formula; system; method; remark; result
amorphous multicomponent oxide with In, Ga and Zn cations in a mole ratio of 3:1:2; "O atom (bonded to 3 In and 1 Zn; 2.75 Å from the defect) at interstitial H (charge +1; as a hydroxyl; nearest metals Zn at 2.5 Å, Ga at 2.5 Å, In at 2.6 Å, In at 2.8 Å and In at 2.9 Å)"; LAK on r2SCAN geometries; "such values missed their lab check; a learned potential made the glass"; ¹⁷O NMR quadrupolar coupling parameter C_Q 3.37 MHz
dissociation of gas-phase WOBr2⁺ into WBr2⁺ and O; -; ωB97M-V//ωB97X-D3(BJ); not checked against measurements; energy of dissociation at 0 K 6.89 eV